| Compound | Space group | Method | Remark | Excess enthalpy over a mechanical mixture of Pm In4TeSe2S and Pm Ga4TeSe2S [meV atom⁻¹] |
|---|---|---|---|---|
| ordered In0.5Ga0.5Te0.25Se0.5S0.25 | Pm | PBEsol+D3(BJ) | doubtful: it includes the strain energy of another functional's geometry | 14.12 |